GGA-PBE run on B4MnOs (P-6m2) finished: mass per unit volume = 9.50 g/cm3, energy relative to the most stable decomposition products = -22 meV atom⁻¹, atomisation energy per atom = 6.54 eV atom⁻¹, total DOS at the Fermi energy = 0.18 per eV per atom
r²SCAN run on GaLi2Lu (Fm-3m) finished: mass per unit volume = 6.38 g/cm3, energy relative to the most stable decomposition products = 82 meV atom⁻¹, atomisation energy per atom = 2.84 eV atom⁻¹, total DOS at the Fermi energy = 0.17 per eV per atom
r²SCAN run on Sc2TcAl (P4/mmm) finished: mass per unit volume = 4.95 g/cm3, atomisation energy per atom = 4.83 eV atom⁻¹, total DOS at the Fermi energy = 0.746 per eV per atom
r²SCAN+rVV10 run on AuCl3Rb (C2/m) finished: mass per unit volume = 4.59 g/cm3, energy relative to the most stable decomposition products = -1 meV atom⁻¹, atomisation energy per atom = 2.97 eV atom⁻¹
r²SCAN+rVV10 run on Bi3Ca5Hg (P63/mcm) finished: mass per unit volume = 6.32 g/cm3, energy relative to the most stable decomposition products = 17 meV atom⁻¹, atomisation energy per atom = 3.12 eV atom⁻¹, total DOS at the Fermi energy = 0.46 per eV per atom
r²SCAN run on Ac2GeO6Zn (Fm-3m) finished: mass per unit volume = 9.24 g/cm3, atomisation energy per atom = 5.75 eV atom⁻¹
r²SCAN+rVV10 run on As4PdPt (P21/c) finished: mass per unit volume = 9.26 g/cm3, energy relative to the most stable decomposition products = 1 meV atom⁻¹, atomisation energy per atom = 4.28 eV atom⁻¹, total DOS at the Fermi energy = 0.03 per eV per atom
r²SCAN run on Fe2Mn2N (P4/mmm) finished: mass per unit volume = 6.82 g/cm3, energy relative to the most stable decomposition products = 116 meV atom⁻¹, atomisation energy per atom = 4.30 eV atom⁻¹, total DOS at the Fermi energy = 0.40 per eV per atom
r²SCAN+rVV10 run on Y4CdBr12 (C2/m) finished: mass per unit volume = 3.85 g/cm3, energy relative to the most stable decomposition products = 67 meV atom⁻¹, atomisation energy per atom = 4.09 eV atom⁻¹
r²SCAN+rVV10 run on Cs3Sc3Hf2S10 (Cm) finished: mass per unit volume = 4.07 g/cm3, energy relative to the most stable decomposition products = -22 meV atom⁻¹, atomisation energy per atom = 5.30 eV atom⁻¹
vdW-DF-cx run on Tl2BiF5 (Fmm2) finished: mass per unit volume = 7.43 g/cm3, energy relative to the most stable decomposition products = 57 meV atom⁻¹
r²SCAN+U run on Cr3O5 (C2/c) finished: mass per unit volume = 4.96 g/cm3, energy relative to the most stable decomposition products = 11 meV atom⁻¹, total DOS at the Fermi energy = 0.14 per eV per atom
r²SCAN run on wurtzite BeS (P63mc) finished: mass per unit volume = 2.36 g/cm3, energy relative to the most stable decomposition products = 8 meV atom⁻¹, atomisation energy per atom = 4.59 eV atom⁻¹ [lab value: BeS (F-43m): cohesive energy 199.7 kcal/mol, or 4.33 eV per atom; BeS (ZnS type, F-43m): density 2.36 g/cm³]
r²SCAN run on Li2PS4Tm3 (R3m) finished: mass per unit volume = 5.23 g/cm3, energy relative to the most stable decomposition products = 27 meV atom⁻¹
r²SCAN+rVV10 run on BaNH (P4/nmm) finished: mass per unit volume = 5.51 g/cm3, energy relative to the most stable decomposition products = 114 meV atom⁻¹, atomisation energy per atom = 3.79 eV atom⁻¹
rev-vdW-DF2 run on S2Se4W3 (P-6m2) finished: mass per unit volume = 6.18 g/cm3, energy relative to the most stable decomposition products = 35 meV atom⁻¹